Calculated properties

## scheelite-type MoCaO₄, (101) facet, 9.5-Å-thick slab
HSE06 results
electron affinity: 1.86 eV

## W₃Si₅C₈ in Cm, neutral missing W atom (site 2 of 3), cell size N_atoms = 32
optPBE-vdW results
remark: doubtful: the average over energy may be far from the value at the Fermi level itself, and can even change the other way
density of states within about 0.4 eV of the Fermi level: 0.192 states/eV per atom

## AgRhMg₆ in I4/mmm, (100) facet, 4.6-Å-thick slab
r²SCAN results
surface energy: 0.96 J/m2

## MoV₂O₆ in P4₂/mnm, (100) facet, 9.3-Å-thick slab
v2-sregTM results
remark: doubtful
density of states within about 0.2 eV of the Fermi level: 0.362 states/eV per atom
spin polarisation near the Fermi level: 68.31 %
largest spin moment on one atom: 1.099 μB

## AgLaO in P4/nmm, (100) facet, 12.0-Å-thick slab
r²SCAN results
mean distance to the nearest neighbour: 2.453 Å
distance between the film's outermost nuclei: 10.34 Å
shortest distance between two atoms: 2.257 Å

## AuNaO₂ in P2₁/m, Na-site Li, 1/8 substitution
PBEsol results
substitution energy: 0.09 eV

## L12 TiPt3 in Pm-3m, Rh substituting for Pt, 1 in 24
PET-OMat-S (machine-learned potential) results
substitution energy: -0.01 eV

## InTi₅ in Amm2
r2SCAN+D3(BJ) results
density of states within about 0.2 eV of the Fermi level: 1.079 states/eV per atom

## AuRhMg₂ in P4/mmm, (110) facet, 6.9-Å-thick slab
r2SCAN+D3(BJ)-ATM results
density of states within about 0.2 eV of the Fermi level: 0.408 states/eV per atom

## SnSr₂I₆ in R3̄m, Sn-site In, 1/4 substitution
LDA results
remark: doubtful: the moment doesn't fit the electron count, so bands are partly filled on this k-mesh
net spin moment of the cell: 0.558 μB
largest spin moment on one atom: 0.177 μB

## Ni₄PtMn in P2/m
PBEsol results
calculated band gap: 0.00 eV

## LuNa₃Cl₆ in R3, neutral missing Cl atom (site 1 of 2), cell size N_atoms = 30
r²SCAN results
mean outward shift of the defect site's first shell of neighbours: -0.060 Å
largest shift of a host atom: 0.206 Å